| Formula | Space group | Case | Functional | Work function [eV] |
|---|---|---|---|---|
| Al2CuRh(110) surface | P4/mmm | 8.4-Å-thick slab | PBE | 4.66 |